compound	system	theory	remark	quadrupole coupling C_Q of ⁶⁷Zn [MHz]	field-gradient asymmetry η
a-InGaZnO$_4$ (low density, 5.24 g/cc)	Zn atom (bonded to 4 O; 3.00 Å from the defect) at an O vacancy holding two H (charge +2; as one H on metal and a hydroxyl; the missing O was bonded to 2 In and 2 Zn; nearest metals Zn at 1.9 Å, Zn at 2.0 Å, In at 2.3 Å, In at 2.7 Å and Ga at 3.5 Å)	r²SCAN	such values missed their lab check; a learned potential made the glass	33.1	0.09